Calculated properties

| Compound | Symmetry | System | Theory | Remark | Result |
|---|---|---|---|---|---|
| amorphous Ta2O5 with 4.7 OH per 100 Å² of surface | - | reaction Ru(tmm)(CO)3 → Ru(tmm)(CO)2* + CO (Ru(tmm)(CO)3 = tricarbonyl(trimethylenemethane)ruthenium) at a full inhibitor layer of ethanol (bound by EtOH + OH* → C2H5O* + H2O; 4.7 per nm²), 1.27 nm² supercell, gas pressure 10 Pa | transition-state theory on r²SCAN+rVV10 | not checked against measurements; a surface atom is drawn up, over an unknown barrier; from a constrained structure, not a true saddle; one patch of a glass that a learned potential made; the slab has a lower form; with estimated vibrations | log10 of the prefactor of the reaction from the adsorbed state in s⁻¹ (250 °C) 12.8; log10 of the rate constant of the reaction from the adsorbed state in s⁻¹ (250 °C) -22.1 |
| bcc W symmetric tilt Σ9 (114)/[1-10] GB with P solute | - | 0.85 nm² per solute atom | DFT-PBEsol | the same calculation in r2SCAN missed its lab check | segregation energy from a substitutional site in bulk W (negative if bound) (most stable site) -2.65 eV |
| Ag in place of one Ir atom 4.6 Å below the stepped Ir(211) surface | - | - | rev-vdW-DF2 | this method missed its lab check on pure metals | substitution energy (Ag taken from solid Ag, Ir returned to solid Ir) 1.55 eV |
| one absorbed water molecule (undissociated or split into a hydroxyl pair) in an amorphous oxide with cation ratio In:Ga:Zn = 1:3:2 | - | at a site beside a void where it rests at charge 0 as two hydroxyls, with O bonded to Zn at 1.94 Å, In at 2.14 Å, Zn at 2.39 Å, and O bonded to Zn at 2.04 Å, In at 2.18 Å, In at 2.42 Å | DFT-r2SCAN | a learned potential made the glass; not checked against measurements, and a related check on crystals missed; one site in one model | energy as two hydroxyls less that as the whole molecule -0.39 eV |
| bare Mo(110) as against amorphous SiO2 with 4.1 × 10¹⁴ OH/cm² | - | initial uptake of HfCl4 after the inhibitor 3-hexyne (100 Pa; a layer with a one-molecule gap in each cell wherever it stays), 10 Pa precursor partial pressure | transition-state theory on r²SCAN+rVV10 (no better than guessing on published processes) | this method missed its lab check on sticking probabilities; first steps on ideal surfaces, not a film's selectivity; one patch of a glass that a learned potential made; the slab has a lower form; this approach missed its lab check on selectivity; uptake on Mo(110) is rough | log10 of the uptake rate on Mo(110) over that on SiO2 (150 °C) -1.3; log10 of the uptake rate on Mo(110) over that on SiO2 (250 °C) -1.8; log10 of the uptake rate on Mo(110) over that on SiO2 (350 °C) -2.0 |
| gallium nitride (GaN) | No. 186 | ordered alloy with indium at a site fraction x = 1/6 on the gallium sublattice, WZ structure, P31m Ga5InN6 cell, charge state q = 0, tension ∥ [0001], other σ_ij = 0 | HSE06 on r²SCAN geometries | not checked against measurements; earlier instabilities weren't tested | ideal tensile strength (estimated at r2SCAN's peak strain) 31.5 GPa |
| SO2 on α-cristobalite SiO2(101) with 2.4 trimethylsiloxy and 2.4 OH groups per nm² | - | adsorbed as the whole molecule, 0.61 per square nanometre | ωB97M-V//r²SCAN+rVV10 | not checked against measurements; distant slab atoms move, so it may depend on the cell's size; one of several forms of this termination; at best metastable, as a reacted form is lower in r2SCAN+rVV10 | adsorption energy (negative if bound) -0.56 eV |
| O-deficient monoclinic ZrO2 (P21/c) with 3.12% of O sites vacant and uncompensated | - | fully relaxed Zr32O62 supercell | DFT-PBEsol | not checked against measurements | mean static permittivity (at fixed strain) 21.2; mean optical permittivity 6.14; lowest principal static permittivity (at fixed strain) 17.2; middle principal static permittivity (at fixed strain) 22.3; highest principal static permittivity (at fixed strain) 24.2 |